Computed values

When a sulfur-on-arsenic substitution (S_As) (next to 3 Ga and 1 In) in ordered In0.5Ga0.5As (Pmm2, No. 25) (substitution level 1/12) is calculated with PBEsol (remark: doubtful), the ΔE_sub is 0.03 eV.

We ran r²SCAN on a germanium-on-arsenic substitution (Ge_As) in ordered AlP0.5As0.5 (P-6m2, No. 187) (substitution level 1/9) and found that its ΔE_sub is 1.37 eV.

We ran HSE06 on a germanium-on-silicon substitution (Ge_Si) (next to 2 Fe and 7 Zr) in Zr3Fe2Si3 (Cmcm, No. 63) (substitution level 1/18) and found that its ΔE_sub is 0.17 eV.

We ran optB86b-vdW on In substituting for Si (3-fold site) in Yb3Si5 (P31m) (1 in 15) (remark: doubtful: it includes the strain energy of another functional's geometry) and found that its ΔE_sub is 0.84 eV.

When Y substituting for Ca in CaCl2 (P42/mnm) (1 in 8) is calculated with SevenNet-0 (machine-learned potential), the ΔE_sub is 0.52 eV.

When a bismuth-on-palladium substitution (Bi_Pd) in CsCl-type PdCu (substitution level 1/16) is calculated with HSE06, the ΔE_sub is -0.17 eV.

We ran PBEsol on a cadmium-on-gallium substitution (Cd_Ga) (site 3 of 4) in InGa2P3 (P3m1, No. 156) (substitution level 1/12) (remark: doubtful) and found that its ΔE_sub is 1.24 eV.

When a barium-on-scandium substitution (Ba_Sc) in AlB2-type scandium diboride (substitution level 1/8) is calculated with PBEsol, the ΔE_sub is 7.15 eV.

When As substituting for S (site 3 of 5) in MgZn7S5Se3 (Cm) (1 in 10) is calculated with PBEsol, the ΔE_sub is 2.27 eV.

When a lanthanum-on-yttrium substitution (La_Y) (4-fold site) in Y3Si2 (P4/mbm, No. 127) (substitution level 1/18) is calculated with PET-OMat-S (machine-learned potential), the ΔE_sub is 0.65 eV.

We ran SevenNet-l3i5 (machine-learned potential) on a thallium-on-cesium substitution (Tl_Cs) in Cs2Hg3I8 (P1, No. 1) (substitution level 1/4) and found that its ΔE_sub is 1.97 eV.

When a phosphorus-on-carbon substitution (P_C) (site 5 of 8) in TaSiC2 (Cm, No. 8) (substitution level 1/24) is calculated with PET-OMAD-S (machine-learned potential), the ΔE_sub is 0.81 eV.

We ran rev-vdW-DF2 on an arsenic-on-germanium substitution (As_Ge) in ordered Ge0.2Si0.8 (I4_1/a, No. 88) (substitution level 1/8) (remark: doubtful: it includes the strain energy of another functional's geometry) and found that its ΔE_sub is 0.62 eV.

We ran r²SCAN on an iron-on-manganese substitution (Fe_Mn) (3-fold site) in Mn23C6 (Fm-3m, No. 225) (substitution level 1/23) (remark: doubtful) and found that its ΔE_sub is -0.04 eV.

When a germanium-on-niobium substitution (Ge_Nb) in wolframite indium orthoniobate (substitution level 1/4) is calculated with r²SCAN, the ΔE_sub is 6.67 eV.

When a silicon-on-arsenic substitution (Si_As) in YFe4As2 (P4_2/mnm, No. 136) (substitution level 1/8) is calculated with SOGGA (remark: doubtful: it includes the strain energy of another functional's geometry), the ΔE_sub is 0.01 eV.